Calculated properties

Formula, Symmetry, Functional, Result, experimental value
rock-salt europium(II) telluride, "Fm3̄m, cubic", HSEsol, local spin moment on Eu 6.95 μ_B, "ordered moment 6.94 μB (NaCl type, for Eu, extrapolated to 0 K)"
Eu1 Ga2 Se4, "Fddd, orthorhombic", optB88-vdW, local spin moment on Eu 6.83 μ_B, -
K2EuGeSe5, P21/c, HSEsol, local spin moment on Eu 6.91 μ_B, -
Cd1 Eu1 Ge1 S4, "Ama2, orthorhombic", AM05, local spin moment on Eu 6.74 μ_B, -
rock-salt europium(II) selenide, "Fm3̄m, cubic", revPBE+D3, local spin moment on Eu 6.76 μ_B, "ordered moment 6.96 μB (NaCl type, for Eu, extrapolated to 0 K)"
monazite-type europium(III) phosphate, -, LAK, local spin moment on Eu 6.07 μ_B, -
Eu2 Ge2 O1 S6 Zn1, "P4̄2₁m, tetragonal", HSE06+D3, local spin moment on Eu 6.86 μ_B, -
Eu1 Mg2 Sb2, "P3̄m1, trigonal", BLYP, local spin moment on Eu 6.91 μ_B, -
LiEuPSe4, Ama2, optB86b-vdW, local spin moment on Eu 6.73 μ_B, -
cubic perovskite ETO, -, revPBE+D3, local spin moment on Eu 6.63 μ_B, -
europium iron garnet (Eu₃Fe₅O₁₂), -, BLYP, local spin moment on Eu 6.17 μ_B; local spin moment on Fe 3.50 μ_B, -
Bi1 Eu1 O9 W2, "Pnma, orthorhombic", DFT (LDA), local spin moment on Eu 5.90 μ_B, -
Eu1 Ge1 K1 S4, "P2₁, monoclinic", r2SCAN0, local spin moment on Eu 6.11 μ_B, -
double perovskite Ba₂EuSbO₆, -, DFT-PBEsol, local spin moment on Eu 5.90 μ_B, -
EuAuSb, P63/mmc, DFT (r2SCAN), local spin moment on Eu 6.91 μ_B, -
Eu1 Ge3 Ir1, "I4mm, tetragonal", r2SCAN+rVV10, local spin moment on Eu 6.74 μ_B, -